* Ruddlesden-Popper Sr2TiO4 (I4/mmm): DFT (r2SCAN) net magnetic moment 0.00 μB/atom
* LaBiSbO6 (P-1, #2): r2SCAN+rVV10 net magnetic moment 0.00 μB/atom
* Ti12Mn12N5 (F-43m, #216): DFT (r2SCAN) (remark: the magnetic order is undecided) net magnetic moment 0.26 μB/atom
* La2VTe4 (P2_1/c, #14): r2SCAN+rVV10 net magnetic moment 0.00 μB/atom
* Mg2Al2O5 (C2/m, #12): DFT (r2SCAN) net magnetic moment 0.00 μB/atom
* Cu3PdO4 (Pmmm, #47): r2SCAN+U net magnetic moment 0.00 μB/atom
* Ti10FeSb5 (I422, #97): DFT (r2SCAN) net magnetic moment 0.00 μB/atom
* Ni4PdPt (Amm2): DFT (r2SCAN) net magnetic moment 0.67 μB/atom
* Zn3HfO5 (Pc, #7): DFT (r2SCAN) net magnetic moment 0.00 μB/atom
* GaTiO3 (P2_1/c, #14): r2SCAN+U net magnetic moment 0.00 μB/atom
* Cr6C (P2_1/m, #11): DFT (r2SCAN) net magnetic moment 0.00 μB/atom
* NbCo3P2 (P2_1/m, #11): r2SCAN+rVV10 net magnetic moment 0.00 μB/atom
* Cu2BeO3 (Cmc2_1, #36): r2SCAN+U net magnetic moment 0.00 μB/atom
* WMnCo2 (P3m1, #156): DFT (r2SCAN) net magnetic moment 0.00 μB/atom
* SbBSeS3 (Cmcm, #63): r2SCAN+rVV10 net magnetic moment 0.00 μB/atom
* TiCrC2 (P6_3/mmc, #194): DFT (r2SCAN) net magnetic moment 0.00 μB/atom
* T′-La2CuO4: hybrid DFT (HSE06) net magnetic moment 0.00 μB/atom
* CuSc2O3(TeO3) (P2_1/c, #14): r2SCAN+rVV10 net magnetic moment 0.00 μB/atom
* BaAu2NbS4 (Cm, #8): DFT (r2SCAN) net magnetic moment 0.02 μB/atom
* Zr2RuO6 (Pbcn, #60): DFT (r2SCAN) net magnetic moment 0.00 μB/atom
* Rb3SmSb2 (Pccm, #49): r2SCAN+rVV10 (remark: 4f moments left out) net magnetic moment 0.00 μB/atom
* Cs3RbAu4 (P-3m1): DFT (r2SCAN) net magnetic moment 0.00 μB/atom
* CrNiC (Pmn21): DFT (r2SCAN) net magnetic moment 0.00 μB/atom
* Mn2RhIr (P4/mmm, #123): DFT (r2SCAN) net magnetic moment 0.00 μB/atom